Simulation summary

SiBr3 adsorbate on a Si/Ti-terminated (131) slab of C54-type TiSi2 (bulk axes a < b < c) by rev-vdW-DF2 (remark: some starts fell apart, so it may be short-lived) -> shortest bond from adsorbate Br to surface Ti 2.53 Å, shortest bond from adsorbate Si to surface Ti 2.54 Å, shortest bond from adsorbate Si to surface Si 2.83 Å, longest Br-Si bond length within the adsorbate 2.62 Å
Br2 adsorbed at the bare (100) facet of TiN, coverage 0.86 per nm², reacted: split into 2 × Br (on Ti), 1 Br-Br bond opened by RPBE -> shortest bond from adsorbate Br to surface Ti 2.55 Å
adsorbed SiHBr2 on the silicon-terminated (210) surface of TiSi (indexed with b < c < a) by rev-vdW-DF2 -> shortest bond from adsorbate Br to surface Ti 2.64 Å, shortest bond from adsorbate Si to surface Ti 2.48 Å, longest Br-Si bond length within the adsorbate 2.47 Å, Si-H bond length within the adsorbate 1.51 Å
SiBr4 adsorbate on a clean TiO2(101) substrate (anatase phase), intact molecule, surface coverage 0.86 nm^-2 by r2SCAN+rVV10 (remark: at best metastable, as a reacted form is lower in r2SCAN+rVV10) -> shortest bond from adsorbate Br to surface Ti 2.62 Å, shortest bond from adsorbate Si to surface O 1.67 Å, largest change in Br-Si bond length on adsorption 0.339 Å
HBr adsorbate on the clean (0001) surface of titanium, intact molecule, surface coverage 0.84 nm^-2 by r2SCAN+rVV10 (remark: the slab's magnetism is unchecked; the slab's magnetism is probably much exaggerated; at best metastable, as a reacted form is lower in r2SCAN+rVV10) -> shortest bond from adsorbate Br to surface Ti 2.84 Å, largest change in Br-H bond length on adsorption 0.023 Å